DFT results

## Pd₅Bi [Cmme], +1.5% uniaxial strain along [100]
PBEsol results
mean atomic volume: 16.0 Å³ per atom

## BaSn₂O₅ [C2/m]
PBEsol results
mean atomic volume: 14.8 Å³ per atom

## Mg₄CdZnS₆ [P2/m]
PBEsol results
mean atomic volume: 17.6 Å³ per atom

## Mg₂CuInS₄ [I4̄2m]
HSE06 results
mean atomic volume: 22.2 Å³ per atom

## ordered HgS₀.₂Se₀.₂Te₀.₆ [R3m], -1.6% biaxial strain in the (0001) plane
SOGGA results
mean atomic volume: 30.6 Å³ per atom

## TiSn3S6Se2 [C2]
LDA results
mean atomic volume: 22.3 Å³ per atom

## Cd₂Hg₄S₃Se₃ [P3m1], +2.4% biaxial strain in the (0001) plane
PBEsol results
mean atomic volume: 27.6 Å³ per atom

## MnFe₆Co [P4/mmm], +0.75% uniaxial strain along [001]
MEAM (force field) results
mean atomic volume: 11.8 Å³ per atom

## Ag2PbHfO4 [P-6m2]
r2SCAN results
mean atomic volume: 16.6 Å³ per atom

## sodium hydrogen selenide (NaHSe) [C2/m]
r2SCAN+D3(BJ) results
mean atomic volume: 22.8 Å³ per atom

## MnCo₂Se₄ [C2/m]
SevenNet-l3i5 (machine-learned potential) results
mean atomic volume: 16.9 Å³ per atom

## ordered Sn₀.₅Ge₀.₅S₀.₂₅Se₀.₇₅ [I4/mmm], at 4 GPa
MACE-MPA-0 (machine-learned potential) results
mean atomic volume: 23.1 Å³ per atom

## Ir₅Pd [P3̄m1]
PBEsol results
mean atomic volume: 14.1 Å³ per atom

## Ti4Si3Ge [P2/m], +4.5% uniaxial strain along [100]
PET-OMAD-S (machine-learned potential) results
mean atomic volume: 14.8 Å³ per atom

## SrCuBi [P4/nmm]
PBEsol results
mean atomic volume: 26.3 Å³ per atom

## TiAu₃ [Pmmn]
PBEsol results
mean atomic volume: 16.4 Å³ per atom

## MoWB [P4/mbm]
PBEsol results
mean atomic volume: 12.0 Å³ per atom

## LiICl₂ [P6₃/mmc], at 0.5 GPa
HSE06 results
mean atomic volume: 26.8 Å³ per atom

## Rh₃Ru₅ [P2/m], at 6 GPa
r2SCAN results
mean atomic volume: 13.4 Å³ per atom

## Ba₃Zn₂Sn₄ [C2/m], -1% biaxial strain in the (001) plane
PBEsol results
mean atomic volume: 31.0 Å³ per atom

## HfW₂CrN₂ [P4mm]
PBEsol results
mean atomic volume: 11.6 Å³ per atom

## RhPt₈ [I4/mmm], +0.75% uniaxial strain along [001]
MACE-MPA-0 (machine-learned potential) results
mean atomic volume: 15.6 Å³ per atom

## Pd₂CdIn₅ [Amm2], at 2 GPa
PET-OMAD-S (machine-learned potential) results
mean atomic volume: 20.1 Å³ per atom

## C₆H₁₂N₂S₄ [P1̄], at 1 GPa
MACE-MPA-0+D3(BJ) (machine-learned potential) results
remark: doubtful: it relaxed to a cell whose proportions differ from the given one's by over 8%
mean atomic volume: 10.4 Å³ per atom